| compound | space group | system | theory | remark | result |
|---|---|---|---|---|---|
| MgSn3Zn2O6 | Cm, no. 8 | neutral magnesium on the zinc site (MgZn) (site 1 of 2), 24-atom cell, from the pure elements | SG4 | doubtful: it includes the strain energy of another functional's geometry | formation energy -2.16 eV |
| matlockite-type BaFCl | P4/nmm, no. 129 | neutral fluorine monovacancy (VF), 24-atom cell | HSE06@PBE | - | calculated width of the largest electronic gap close to E_F 5.049 eV; calculated occupied-unoccupied gap 1.160 eV; M_tot per cell 1 Bohr magnetons; maximum spin magnetic moment on a single atom 0.028 Bohr magnetons |
| MgPbF6 (11-20) | R-3, no. 148 | 13.3 Å film | HSE12 | - | calculated direct band gap 5.268 eV |
| Ti2CPb | C2/m, no. 12 | - | DFT (PBEsol) | - | Debye temperature derived from elastic moduli 356.9 K |
| Ag2Al (100) | C2/m, no. 12 | 4.9 Å film | DFT (PBEsol) | - | DOS within ~0.2 eV of E_F 0.439 states/eV per atom |
| Cs2Zn2STe2 | C2/m, no. 12 | - | DFT (PBEsol) | - | E_form -0.83 eV atom⁻¹ |
| Bi3SbS3Te3 | Cm, no. 8 | - | HSE06+D3(BJ) | - | calculated width of the largest electronic gap close to E_F 0.821 eV; calculated occupied-unoccupied gap 0.821 eV |
| InGa6As7 | R3, no. 146 | neutral gallium monovacancy (VGa) (site 2 of 2), 28-atom cell, from the pure elements | PET-MAD-S 1.6 (machine-learned potential) | - | formation energy 3.67 eV |